Simulation summary

* Ta<sub>2</sub>Se<sub>3</sub> (C2/m, #12): r²SCAN+rVV10 N_5d(E<sub>F</sub>) of Ta in states/(eV·Ta atom) 0.27, N_4p(E<sub>F</sub>) of Se in states/(eV·Se atom) 0.069